DFT results

Compound & System & Theory & Remark & Mean ICOHP of the intact Zr–N back bonds before modification, for surface Zr bonded to 1 S of the added atoms [eV] & ⟨ICOHP⟩ of intact Zr–N backbonds, after modification, surface Zr with 1 added S [eV] \\
\hline
initially bare ZrN(100), after adsorbing 1.2 S per nm² & 0.84 nm² cell & r²SCAN+rVV10 & from a provisional projection & -3.69 & -3.12 \\